First-principles data

Calculations on the model's 3 Hf atoms bonded to five O and two N in the amorphous HfO2 in a stack of HfO2 on Si(001) with a nitrided SiO2 interfacial layer with PBEsol on HSE06 geometries (remark: atoms' shifts narrowly missed their lab check; one small model of the interface; the frozen core made Hf's shifts 21% too large in test molecules) yield a mean initial-state Hf 4f binding-energy shift (relative to the mean line inside the amorphous HfO2) of 0.06 eV, a lowest initial-state Hf 4f binding-energy shift (relative to the mean line inside the amorphous HfO2) of -0.23 eV and a highest initial-state Hf 4f binding-energy shift (relative to the mean line inside the amorphous HfO2) of 0.34 eV.